Simulation summary

compound	space group	theory	remark	energy of formation [eV/atom]
Sn3Ge2	Imma	optB86b-vdW	doubtful: it includes the strain energy of another functional's geometry	0.05